Simulation summary

r2SCAN predicts that an O atom (bonded to 2 In, 1 Ga and 1 Zn; 3.74 Å from the defect) at an O vacancy (charge +2; the missing O was bonded to 2 In, 1 Ga and 1 Zn; nearest metals In at 2.3 Å, Zn at 2.4 Å, In at 2.4 Å, Ga at 2.7 Å and Zn at 3.2 Å) in amorphous InGaZnO$_{4}$ quenched at 3 K/ps (remark: not checked against measurements; a learned potential made the glass; without the cell's charged background, about 0.2 eV higher per unit of positive charge; with the core hole its sign may differ) has an O 1s BE shift (initial state only) vs. mean O BE of the defect-free film of 0.23 eV and a defect-induced initial-state shift in the O 1s binding energy of the same atom of 0.03 eV.